Computed values

| Crystal | System | Theory | Remark | Initial-state O 1s binding-energy shift (relative to its element's mean in the defect-free film) [eV] | Initial-state O 1s binding-energy shift (relative to the same atom without the defect) [eV] |
|---|---|---|---|---|---|
| amorphous mixed oxide of indium, gallium and zinc in the atomic proportions 3:1:1 | O atom (bonded to 3 In and 1 Ga; 3.68 Å from the defect) at an O vacancy (charge +2; the missing O was bonded to 3 In; nearest metals In at 2.6 Å, In at 2.6 Å, In at 2.7 Å, In at 3.1 Å and In at 3.5 Å) | r2SCAN | not checked against measurements; a learned potential made the glass; without the cell's charged background, about 0.2 eV higher per unit of positive charge; with the core hole its sign may differ | 0.16 | 0.01 |